HSE06+D3(BJ)//r2SCAN+rVV10 gives Mn_4 on hydroxylated monoclinic HfO2(-111), terminal OH density 2.3 nm⁻², bridging OH density 2.3 nm⁻² (no reaction with the surface) (remark: the same calculation in r2SCAN+rVV10 missed its lab check; rests on an intact structure that is metastable against reacting with the surface) an energy of the heaped or upright form relative to the flat-lying form of 0.13 eV.
r2SCAN predicts that palladium diffusion via vacancies in TaSi2 [P6_222] (Ta sublattice, paired with V_Ta, rich limits at the elemental references or the onset of spontaneous vacancy formation, other compounds not considered) (remark: this method missed its lab check; an upper bound; diffusion in real samples may be far faster) has an E_a for diffusion, equilibrium c_v, Ta-rich of 8.66 eV and an E_a for diffusion, equilibrium c_v, Si-rich of 7.28 eV.
r2SCAN+rVV10 predicts that the reaction Y(acac)2* + F* → YF(acac)2(g) at the added Y atom (originally bonded to 6 F) on YF3(010) with one added YF3 unit (1.66 nm² cell) (remark: not checked against measurements) has an etch product desorption energy of 2.73 eV.
rev-vdW-DF2 predicts that Ru3 cluster adsorbed on monolayer MoTe2 (minimum-energy configuration found, non-reacted with the surface) (remark: the same calculation in r2SCAN+rVV10 missed its lab check; an atom lies within the surface; includes the cost of raising sunken adatoms to the surface; rests on an intact structure that is metastable against reacting with the surface) has an island binding energy per atom with respect to well-separated adatoms (> 0 if bound) of -0.70 eV and a dissociation energy for loss of one atom as an isolated adatom of 0.42 eV.
r2SCAN ΔSCF on r2SCAN+rVV10 geometries predicts that a Cl atom (bonded to Cl) of intact adsorbed Cl2 on bare In0.5Ga0.5As(110) (coverage 0.69 per nm²) (remark: its lab check passed, but had no case like this; the alloy is an ordered stand-in; at best metastable, as a reacted form is lower; less sure, as electrons probably drifted into a level that the hole pulls down) has a Cl 2p3/2 binding energy (referenced to the vacuum level of the adsorbate-free surface, calibrated to one measured line) of 201.31 eV.
HISS predicts that near-interface Mg_In plus H in an a-Al2O3/a-In3GaZn2O8 stack (in the amorphous In3GaZn2O8, 2.4 Å away from interface 1) (remark: one site in one model; a metastable level in HSE06; the glass itself may hold the carrier; involves a charge at which the stack's own anions bond to each other; the same calculation in HSE06 missed its lab check) has a (+2/+1) charge transition level above the VBM of amorphous In3GaZn2O8 of 2.37 eV.
HSE06 predicts that strontium incorporated on the gallium sublattice in ordered Ga0.75Al0.25P [P-43m] (ordered phase of the alloy) (remark: not checked against measurements) has a highest thermodynamically stable charge state of 0.00 e and a lowest stable defect charge state of -1 e.
ωB97M-V/SMD//B3LYP-D4 predicts that the fifth transition state in the aqueous cleavage of the Si-N bond of Si(NH2)3-NHSiH3 (a cluster model of silicon nitride) by HF with H3PO4 (3 further explicit waters, etchant at 1 mol/L, its parts already together, associative path; at this point: Si-N breaks) has a Wiberg bond order (WBO) of the silicon–nitrogen bond to the leaving group of 0.04, an IAO charge on the central Si atom of 1.87 e and a q_IAO(leaving N) of -1.03 e.
LAK on r2SCAN geometries gives an In atom (bonded to 4 O at 2.07 to 2.14 Å) in amorphous indium-zinc oxide (2:1 In:Zn) (pristine, quenched model 6) (remark: such values missed their lab check, which had only other elements; a learned potential made the glass) a ¹¹⁵In quadrupolar coupling constant C_Q of 171 MHz.
LC-ωPBE-D3(BJ)/SMD//B3LYP-D4 predicts that the Si-O bond cleavage of cluster Si(OSiH3)(OH)2-OH (modelling SiO2) by aqueous OH⁻ (microsolvated by 3 extra waters, 1 mol/L etchant, associative route) (remark: this method missed its lab check) has a maximum Gibbs energy rise from the reactants or any minimum to a later transition state at 25 °C of 58.3 kJ/mol and a log10 k (Eyring, per bond, k in s⁻¹, 25 °C, 1 M etchant) of 2.6.
r2SCAN predicts that a Zn atom (bonded to 4 O; 2.60 Å from the defect) at interstitial H (charge +1; as a hydroxyl; nearest metals Ga at 2.3 Å, Ga at 2.4 Å, Ga at 2.6 Å, Zn at 2.6 Å and Zn at 3.0 Å) in amorphous gallium-zinc oxide (2:1 Ga:Zn) (remark: not checked against measurements; a learned potential made the glass; without the cell's charged background, about 0.2 eV higher per unit of positive charge; with the core hole its sign may differ) has an initial-state zinc 1s core-electron binding energy minus its mean value in the film without defects of 0.10 eV and a Zn 1s binding energy shift without final-state effects, relative to the same atom in the absence of the defect of 0.27 eV.
transition-state theory with Eckart tunneling on ωB97M-V//ωB97X-D3(BJ) predicts that the exchange reaction WH(CH3)5(g) + AlH3(g) → WH2(CH3)4(g) + AlH2(CH3)(g) (remark: not checked against measurements; in ωB97M-V at 300 °C it's limited by collisions, so only an upper bound; overstated, as the saddle lies below the reactants; the pair may be trapped as a complex) has a log10 of the fraction of collisions leading to reaction at 100 °C (high-pressure limit) of 0.0, a log10 of the fraction of collisions leading to reaction at 200 °C (high-pressure limit) of 0.0, a log10 of the fraction of collisions leading to reaction at 300 °C (high-pressure limit) of 0.0 and a log10 of the fraction of collisions leading to reaction at 400 °C (high-pressure limit) of 0.0.
r2SCAN + T-matrix and Boltzmann transport predicts that manganese incorporated on the zinc sublattice in GaInZnO4 [R3m] (modeled as ordered, defect of charge +3 with 2 unpaired spins, ignoring phonon scattering by free carriers, mean over all directions) (remark: this method missed its lab check on dopants that give free carriers; the defect's scattering is probably a little low; leaves out scattering by the defect's spin or reorientation; the real, disordered material conducts heat much less well) has a κ_lat(300 K) at a defect concentration of 1×10¹⁷ cm⁻³ of 24.0 W/m-K, a phonon thermal conductivity at 300 K and a defect density of 1 × 10¹⁸ cm⁻³ of 23.7 W/m-K, a phonon thermal conductivity at 300 K and a defect density of 1 × 10¹⁹ cm⁻³ of 22.1 W/m-K, a phonon thermal conductivity at 300 K and a defect density of 1 × 10²⁰ cm⁻³ of 16.0 W/m-K and a phonon heat conductivity for 1 × 10²¹ defects per cubic centimeter at 300 K of 8.52 W/m-K.
CCSD(T)//ωB97X-D3(BJ) predicts that gaseous WBr6 (name: tungsten hexabromide) (remark: not checked against measurements) has an IE_v of 9.78 eV, a first adiabatic ionization energy (cation relaxes to a rearranged structure) of 8.83 eV, a vertical electron affinity EA_v of 4.01 eV, an electron affinity (adiabatic) of 4.25 eV and an anion vertical detachment energy of 4.20 eV.
rev-vdW-DF2 predicts that the band of the O-H stretch of weakly hydrogen-bonded OH bonded to Si (mixed with the O-H stretch of hydrogen-bonded OH bonded to Si; one mode per cell) at the reacting site before the step O-H* + O-Si(nPr)Cl2* → (O)2Si(nPr)Cl* + HCl (earlier: Si(nPr)Cl3 binds at O-H and loses Cl as HCl) on amorphous SiO2 with a surface OH density of 4.1 nm⁻² (lateral cell size 1.5 nm²) (remark: such values missed their lab check in r2SCAN+rVV10; one small patch, and a learned potential made the glass) has a harmonic frequency of 3571 cm⁻¹.
r2SCAN ΔSCF predicts that the metal atom (of those within 4 Å) whose 1s level changes most at interstitial H (charge +1) in a-InGaZnO (In:Ga:Zn = 3:1:1) (remark: not checked against measurements; a learned potential made the glass; without the cell's charged background, about 0.2 eV higher per unit of positive charge; some sites include a lasting rearrangement of the glass) has an average Zn 2p chemical shift at 6 zinc sites from the mean zinc binding energy in the defect-free film of 0.34 eV, a lowest Zn 2p binding energy shift among 6 Zn sites with respect to the Zn average in the defect-free film of 0.24 eV and a XPS binding-energy shift of Zn 2p from the zinc average in the defect-free film (highest value among 6 sites where the probed atom is Zn) of 0.49 eV.
r2SCAN+rVV10 predicts that the reaction HF(g) → HF(surface, split or whole) on restructured pre-fluorinated wurtzite ZnO(10-10) carrying F, following adsorption of 6.0 HF nm⁻² (lateral cell area of 1.34 nm²) (remark: not checked against measurements; a rebuilt layer, which a real surface needn't reach) has an average reaction energy from zero to this coverage of -1.32 eV and an average ΔE of reaction over the coverage range from 4.5 per nm² to the present coverage of -1.70 eV.
HSE06 on r2SCAN geometries gives an O atom (bonded to 4 In; 3.88 Å from the defect) at interstitial H (charge -1; as a hydroxyl; nearest metals Zn at 2.5 Å, Zn at 2.6 Å, In at 2.7 Å, In at 2.7 Å and In at 2.8 Å) in amorphous indium-zinc oxide (5:1 In:Zn) (remark: such values missed their lab check; a learned potential made the glass; it may ionize in a larger cell; metals trap two of the electrons, and in HSE06 such forms are almost never as stable as charge +1) a ¹⁷O NMR quadrupolar coupling parameter C_Q of -1.47 MHz.
DD-r2SCAN gives nitrogen incorporated on the oxygen sublattice in A-type La2O3 (M_tot = 1 μ_B at q = +2, M_tot = 0 μ_B at q = +1) (remark: one charge is never the lowest (negative U); the host also self-traps holes; such values missed their lab check) a vertical emission energy for radiative hole capture at charge state +1 of 1.23 eV and a vertical absorption energy for exciting a valence band electron to the defect at charge +2 of 3.84 eV.
HSE06 gives interstitial tungsten in zinc-blende GaAs [F-43m] (charge +1, spin 1/2, about C3v symmetry, nucleus: W with 4 Ga at 2.57 to 2.74 Å and 6 As at 2.78 to 2.89 Å, part of the defect and with the most spin) (remark: transition-metal guests' couplings missed their lab check; much of the isotropic part may be the PAW potential's error; the PAW potential made test molecules' isotropic parts too large; the orbital term is left out, and may be large; the isotropic part lacks core polarization; in a test radical the isotropic part was over 25% off the all-electron value) a tungsten-183 principal hyperfine parameter of least magnitude of -32.8 MHz, a ¹⁸³W A-tensor principal component with the second-largest absolute value of -83.1 MHz and a ¹⁸³W principal hyperfine coupling constant of largest magnitude of -83.1 MHz.
r2SCAN+rVV10 gives a surface Pt atom (bonded to 9 Pt, and to C of the adsorbate; 1.0 Å below the adsorbate-free surface's top heavy atom) beside the adsorbed product of the step RuCp2 → C10H9Ru* + H* (RuCp2 dissociates at a C-H bond of a ring) on Pt(111)-(2×2) with 0.25 ML of O in fcc sites (adsorbate coverage of 0.94 per nm²) (remark: the program warned about the relaxation's electronic state; the product may have lower forms) a smallest bonded Pt–Pt distance of 2.75 Å, a longest Pt–Pt bond length of 2.91 Å and a bond length between surface Pt and adsorbate C of 1.95 Å.
rev-vdW-DF2//r2SCAN+rVV10 gives the reaction SiF4(g) → SiF3* + F* (dissociative adsorption) at two bonded surface atoms (bare Ge and bare Ge) on H-terminated Ge(110) except at the reaction site (1.36 nm² slab cell) (remark: r2SCAN+rVV10 missed its lab check on barriers; a higher saddle may lie on the way) an energy barrier measured from the adsorbed state of 0.87 eV, a ΔE‡ measured from the infinitely separated reactants of 0.70 eV, an E_a,rev of 0.97 eV and an energetic span of the reaction path (largest rise from any state to a later one) of 0.87 eV.
RPBE//rev-vdW-DF2 gives N2H4* dissociation to NH2NH* and H* on the Ir(111) surface with 1.9 preadsorbed EtCp ligands per nm² (simulation cell of 1.61 nm² in the surface plane) (remark: the clean surface's cell may differ in width) a ΔΔE_TS (covered − clean, each vs. gas phase) of 0.52 eV.
LAK on r2SCAN geometries predicts that an In atom (bonded to 5 O at 2.09 to 2.17 Å) in a-InGaZnO (In:Ga:Zn = 2:1:3) (pristine, quenched model 7) (remark: such values missed their lab check, which had only other elements; a learned potential made the glass) has a ¹¹⁵In quadrupolar coupling constant C_Q of 250 MHz.
HSE06 gives gallium incorporated on the aluminum sublattice complexed with nitrogen incorporated on the oxygen sublattice in α-Al2O3 [R-3c] (charge +2, spin 1/2, about C1 symmetry, nucleus: O with 3 Al at 1.87 to 2.06 Å and 1 Ga at 2.01 Å, 2.54 Å from the atom with the most spin) a ¹⁷O isotropic hyperfine coupling constant of -7.11 MHz, a ¹⁷O anisotropic HFCC A_aniso (A∥ = A_iso + 2A_aniso) of -8.61 MHz, a quadrupolar coupling constant χ of oxygen-17 of 2.29 MHz, a η_EFG of 0.76, a spin density integrated over the atom's Voronoi cell of 0.049 electrons and an integrated s spin density inside the atomic PAW sphere of 0.001 electrons.
optB86b-vdW on r2SCAN geometries gives copper diffusion via vacancies in Al3Ru2 [I4/mmm] (substitutional on the Al site, paired with V_Al) (remark: not checked against measurements; an upper bound; activation energies built on it missed their lab check) a migration barrier within the (001) plane of 0.77 eV, an upper-bound activation energy for migration in three dimensions of 2.32 eV and an energy of the highest solute–vacancy exchange transition state above the lowest-energy solute–vacancy pair of 0.34 eV.
HSE06 on r2SCAN+rVV10 geometries gives tetragonal (P42/nmc) Hf0.5Zr0.5O2 with Zn on 3.12% of the cation sites and compensating vacancies on 1.56% of the O sites (clamped to the polar phase's (111) plane at +2% biaxial strain, in its own lowest orientation, one quasi-random Zr16Hf15ZnO63 cell) (remark: the same calculation in r2SCAN+rVV10 missed its lab check; the tetragonal cell is distorted, and is tetragonal only on average) a total energy difference with respect to the Pca2_1 ferroelectric film of 12.6 meV per formula unit.
transition-state theory on RPBE with r2SCAN+rVV10's prefactor predicts that a lone Zn ad-atom on Au(111) (remark: the same calculation in r2SCAN+rVV10 missed its lab check on barriers; only a scale, as the barrier is under 3 kT) has a Γ_hop per path in the easiest direction at 100 °C of 1.8e+11 s⁻¹, a Γ_hop per path in the easiest direction at 250 °C of 3.6e+11 s⁻¹ and a Γ_hop per path in the easiest direction at 400 °C of 5.3e+11 s⁻¹.
PBE0-D3(BJ) on r2SCAN+rVV10 geometries gives one triplet O2 molecule in amorphous TiSi2O6 (remark: not checked against measurements; a learned potential made the glass; the search can miss sites where the gas takes an electron or reacts) a median E_a for permeation (highest transition state on the easiest route through the glass vs. the free gas, n = 5 cells) of 0.91 eV and an energy barrier for diffusion along the easiest path through the glass (highest point minus lowest-energy site, median of 5 supercells) of 0.98 eV.
ωB97X-D3(BJ) gives the gas-phase Ti(CH3)3I + Al(CH3)3 ligand-exchange product complex before dissociation into Ti(CH3)4 and Al(CH3)2I (2S+1 = 1) a Ti-I bond length (bond that breaks during the reaction) of 2.85 Å, a MBO(Ti–I) for the bond broken during the reaction of 0.59, an Al-C bond length (bond that breaks during the reaction) of 2.03 Å, a MBO(Al–C) for the bond broken during the reaction of 0.75, a titanium–carbon distance for the bond that the reaction forms of 2.47 Å and a Mayer bond order for the titanium–carbon bond established in the course of the reaction of 0.43.
r2SCAN gives nitrogen incorporated on the selenium sublattice complexed with nitrogen incorporated on the selenium sublattice in 2H-WSe2 (2H, expt. lattice constants, q = 0, Cs defect symmetry) an average distance between the other nitrogen atom of the defect pair and 3 neighboring tungsten atoms of 2.009 Å, a ⟨d(N–W)⟩ over 3 W neighbors of one of the defect's two N atoms of 2.009 Å and a net μ_spin of 0 μB.
HISS gives interstitial oxygen in wurtzite AlN [P6_3mc] (M_tot = 1 μ_B at q = +1, M_tot = 0 μ_B at q = 0) (remark: the same atoms are lower as another defect; this method missed its lab check) a (0/+) donor level above the valence band of 1.54 eV and a (0/+) donor level below the conduction band of 5.07 eV.